Simulation summary

MgAu11 (Cmmm, No. 65)
functional: r2SCAN
⟨V_Bader⟩(Mg): 5.5 Å3
⟨V_Bader⟩(Au): 18.5 Å3

Sc2MgIr4In (P4/mmm, No. 123)
functional: r2SCAN
⟨V_Bader⟩(Sc): 9.2 Å3
⟨V_Bader⟩(Mg): 5.0 Å3
⟨V_Bader⟩(Ir): 22.8 Å3
⟨V_Bader⟩(In): 14.1 Å3

C16H10AgF6N4O2Sb (P-1, No. 2)
functional: r2SCAN+rVV10
⟨V_Bader⟩(F): 16.2 Å3

YO(OH) (P21/m)
functional: r2SCAN
⟨V_Bader⟩(Y): 12.4 Å3
⟨V_Bader⟩(O): 14.6 Å3
⟨V_Bader⟩(H): 2.5 Å3

Pd8PtAs2 (C2/m, No. 12)
functional: r2SCAN
⟨V_Bader⟩(Pd): 15.3 Å3
⟨V_Bader⟩(Pt): 18.1 Å3
⟨V_Bader⟩(As): 14.0 Å3

PdAgGa3 (C2/m, No. 12)
functional: r2SCAN
⟨V_Bader⟩(Pd): 18.1 Å3
⟨V_Bader⟩(Ag): 19.8 Å3
⟨V_Bader⟩(Ga): 15.8 Å3

AuSn2Te (R3m, No. 160)
functional: r2SCAN+rVV10
⟨V_Bader⟩(Au): 25.9 Å3
⟨V_Bader⟩(Sn): 22.8 Å3
⟨V_Bader⟩(Te): 33.4 Å3

C12H11Br4NO2 (P21, No. 4)
functional: r2SCAN+rVV10
⟨V_Bader⟩(C): 7.8 Å3
⟨V_Bader⟩(H): 6.5 Å3
⟨V_Bader⟩(O): 13.3 Å3
⟨V_Bader⟩(N): 22.4 Å3
⟨V_Bader⟩(Br): 34.2 Å3

ScNiPt2 (I4/mmm, No. 139)
functional: r2SCAN
⟨V_Bader⟩(Sc): 9.2 Å3
⟨V_Bader⟩(Ni): 12.1 Å3
⟨V_Bader⟩(Pt): 19.4 Å3

K2Re3Se6 (C2/c, No. 15)
functional: r2SCAN
⟨V_Bader⟩(K): 21.8 Å3
⟨V_Bader⟩(Re): 14.5 Å3
⟨V_Bader⟩(Se): 30.9 Å3

Sc4MgAg5 (P4/mmm, No. 123)
functional: r2SCAN
⟨V_Bader⟩(Sc): 12.0 Å3
⟨V_Bader⟩(Mg): 6.7 Å3
⟨V_Bader⟩(Ag): 28.2 Å3

Na3Ag3CdBr8 (R-3m)
functional: r2SCAN+rVV10
⟨V_Bader⟩(Na): 9.4 Å3
⟨V_Bader⟩(Ag): 20.0 Å3
⟨V_Bader⟩(Cd): 17.0 Å3
⟨V_Bader⟩(Br): 35.3 Å3

Bi2MgZrO6 (R3, No. 146)
functional: r2SCAN
⟨V_Bader⟩(Bi): 18.8 Å3
⟨V_Bader⟩(Mg): 4.8 Å3
⟨V_Bader⟩(Zr): 10.2 Å3
⟨V_Bader⟩(O): 14.1 Å3

SBr3Cl (Pmn21)
functional: r2SCAN+rVV10
⟨V_Bader⟩(S): 20.0 Å3
⟨V_Bader⟩(Br): 33.5 Å3
⟨V_Bader⟩(Cl): 31.1 Å3

Tl2HfSnS5 (Cmc21, No. 36)
functional: r2SCAN+rVV10
⟨V_Bader⟩(Tl): 28.9 Å3
⟨V_Bader⟩(Hf): 13.0 Å3
⟨V_Bader⟩(Sn): 18.0 Å3
⟨V_Bader⟩(S): 29.0 Å3

HfVPd14 (P4/mmm, No. 123)
functional: r2SCAN
⟨V_Bader⟩(Hf): 11.8 Å3
⟨V_Bader⟩(V): 10.1 Å3
⟨V_Bader⟩(Pd): 15.7 Å3

LaFeGa6 (P4/mmm, No. 123)
functional: r2SCAN
⟨V_Bader⟩(La): 22.9 Å3
⟨V_Bader⟩(Fe): 14.3 Å3
⟨V_Bader⟩(Ga): 18.5 Å3

MnCo2Ni8 (C2/m, No. 12)
functional: r2SCAN
⟨V_Bader⟩(Mn): 10.0 Å3
⟨V_Bader⟩(Co): 10.4 Å3
⟨V_Bader⟩(Ni): 11.0 Å3

C4H14GaN (Pnma, No. 62)
functional: r2SCAN+rVV10
⟨V_Bader⟩(N): 12.6 Å3
⟨V_Bader⟩(H): 7.7 Å3
⟨V_Bader⟩(Ga): 16.3 Å3
⟨V_Bader⟩(C): 8.8 Å3

K2Sn2Se5 (C2/c, No. 15)
functional: r2SCAN+rVV10
⟨V_Bader⟩(K): 21.9 Å3
⟨V_Bader⟩(Sn): 19.3 Å3
⟨V_Bader⟩(Se): 36.9 Å3

Ca3PtAu3 (C2/m, No. 12)
functional: r2SCAN
⟨V_Bader⟩(Ca): 14.1 Å3
⟨V_Bader⟩(Pt): 27.1 Å3
⟨V_Bader⟩(Au): 31.8 Å3

YPd2Zn4 (P42/mnm, No. 136)
functional: r2SCAN
⟨V_Bader⟩(Y): 15.8 Å3
⟨V_Bader⟩(Pd): 21.7 Å3
⟨V_Bader⟩(Zn): 14.2 Å3

Y8PSe3S4 (R-3m)
functional: r2SCAN
⟨V_Bader⟩(Y): 15.6 Å3
⟨V_Bader⟩(P): 30.2 Å3
⟨V_Bader⟩(Se): 31.1 Å3
⟨V_Bader⟩(S): 27.6 Å3

Cs2WBr4F2 (C2/m, No. 12)
functional: r2SCAN+U+rVV10
⟨V_Bader⟩(Cs): 36.8 Å3
⟨V_Bader⟩(W): 13.3 Å3
⟨V_Bader⟩(Br): 36.5 Å3
⟨V_Bader⟩(F): 17.5 Å3

Na3NbO4 (P2/c)
functional: r2SCAN
⟨V_Bader⟩(Na): 7.9 Å3
⟨V_Bader⟩(Nb): 9.3 Å3
⟨V_Bader⟩(O): 15.8 Å3

Cs4P2S9 (C2/c, No. 15)
functional: r2SCAN+rVV10
⟨V_Bader⟩(Cs): 38.0 Å3
⟨V_Bader⟩(P): 10.2 Å3
⟨V_Bader⟩(S): 31.8 Å3

Nb2Pd3Pt4 (C2/m, No. 12)
functional: r2SCAN
⟨V_Bader⟩(Nb): 12.1 Å3
⟨V_Bader⟩(Pd): 15.0 Å3
⟨V_Bader⟩(Pt): 17.5 Å3

LaCdSbO (P4/nmm, No. 129)
functional: r2SCAN
⟨V_Bader⟩(La): 21.0 Å3
⟨V_Bader⟩(Cd): 21.1 Å3
⟨V_Bader⟩(Sb): 36.3 Å3
⟨V_Bader⟩(O): 14.2 Å3

Ca2Co2RhIr2B4 (Fmmm, No. 69)
functional: r2SCAN
⟨V_Bader⟩(Ca): 12.4 Å3
⟨V_Bader⟩(Co): 12.3 Å3
⟨V_Bader⟩(Rh): 17.7 Å3
⟨V_Bader⟩(Ir): 17.9 Å3
⟨V_Bader⟩(B): 9.4 Å3

Sc3MgRh (C2/m, No. 12)
functional: r2SCAN
⟨V_Bader⟩(Sc): 15.8 Å3
⟨V_Bader⟩(Mg): 22.5 Å3
⟨V_Bader⟩(Rh): 34.1 Å3

KNp2S4 (P2/m)
functional: r2SCAN+rVV10
⟨V_Bader⟩(K): 22.2 Å3
⟨V_Bader⟩(Np): 20.2 Å3
⟨V_Bader⟩(S): 33.7 Å3

Tl2InPaS5 (Cmc21)
functional: r2SCAN+rVV10
⟨V_Bader⟩(Tl): 29.4 Å3
⟨V_Bader⟩(In): 17.9 Å3
⟨V_Bader⟩(Pa): 19.1 Å3
⟨V_Bader⟩(S): 28.9 Å3